DFT results

Si (Fd3̄m), ordered alloy formed by replacing 1 out of every 16 Si atoms with Se, electrically neutral R3m cell of Si₁₅Se, shear loading along [112̄] on (111), fully relaxed apart from the imposed shear by r²SCAN (remark: the cell distorts with no load, and only one orientation of that was followed; a metastable form, as the cell has a lower one with no load) -> strain normal to the plane (at 1.4% shear strain) 0.0 %, strain normal to the plane (at 3.5% shear strain) 0.0 %, strain normal to the plane (at 7% shear strain) 0.1 %, strain normal to the plane (at 8.8% shear strain) 0.1 %, strain normal to the plane (at 10.5% shear strain) 0.1 %, strain normal to the plane (at 11.4% shear strain) 0.1 %
Mo-Al compound Mo₃Al (Pm3̄n), Cr₃Si-type, (001)[010] shear, other stress components relaxed by r²SCAN -> strain normal to the plane (at 21% shear strain) 1.4 %, strain normal to the plane (at 24.5% shear strain) 1.9 %, strain normal to the plane (at 28% shear strain) 2.5 %, strain normal to the plane (at 31.5% shear strain) 3.2 %, strain normal to the plane (at 35% shear strain) 4.0 %, strain normal to the plane (at 38.5% shear strain) 4.8 %
VN (Fm-3m), in shear on (001) along [110], other stresses relaxed by r²SCAN (remark: in r2SCAN the structure is unstable, or nearly so, even before it's strained; run without spin, though a magnetic state lies lower at the highest stress) -> strain normal to the plane (at 21% shear strain) 1.2 %, strain normal to the plane (at 24.5% shear strain) 1.5 %, strain normal to the plane (at 28% shear strain) 1.9 %, strain normal to the plane (at 31.5% shear strain) 2.5 %, strain normal to the plane (at 35% shear strain) 3.3 %, strain normal to the plane (at 38.5% shear strain) 4.7 %
Ni-Al compound Ni₃Al (Pm3̄m), L1₂, (111) plane, [112̄] shear direction, other stresses zero by PBEsol (remark: past the first instability in PBEsol) -> strain normal to the plane (at 14% shear strain) 0.2 %, strain normal to the plane (at 17.5% shear strain) 0.2 %, strain normal to the plane (at 21% shear strain) 0.2 %, strain normal to the plane (at 24.5% shear strain) 0.2 %
TiO₂ (titanium oxide) (I4₁/amd), anatase-type lattice, resolved shear along [100] on the (010) plane, with the other five stress components relaxed by r²SCAN -> strain normal to the plane (at 1.4% shear strain) 0.0 %, strain normal to the plane (at 3.5% shear strain) 0.0 %, strain normal to the plane (at 7% shear strain) -0.1 %, strain normal to the plane (at 10.5% shear strain) -0.1 %, strain normal to the plane (at 14% shear strain) -0.2 %
TiN (titanium nitride) (Fm3̄m), under (111)[11̄0] shear, all other stress components relaxed by r²SCAN -> strain normal to the plane (at 1.4% shear strain) 0.0 %, strain normal to the plane (at 3.5% shear strain) 0.1 %, strain normal to the plane (at 7% shear strain) 0.5 %, strain normal to the plane (at 10.5% shear strain) 1.1 %, strain normal to the plane (at 14% shear strain) 1.9 %, strain normal to the plane (at 17.5% shear strain) 2.9 %
ZnO (zinc oxide) (P6₃mc), WZ, isotropic in-plane tensile strain in (101̄0), out-of-plane σzz = 0 by r²SCAN -> strain normal to the plane (at 0.8% biaxial strain) -0.9 %, strain normal to the plane (at 2% biaxial strain) -2.3 %, strain normal to the plane (at 4% biaxial strain) -4.4 %, strain normal to the plane (at 6% biaxial strain) -6.5 %, strain normal to the plane (at 8% biaxial strain) -8.4 %, strain normal to the plane (at 10% biaxial strain) -10.2 %
Cu-Al compound CuAl₂ (I4/mcm), C16-type structure, fully relaxed shear deformation in the (110)[001] system by r²SCAN (remark: past the first instability in r2SCAN) -> strain normal to the plane (at 24.5% shear strain) 4.9 %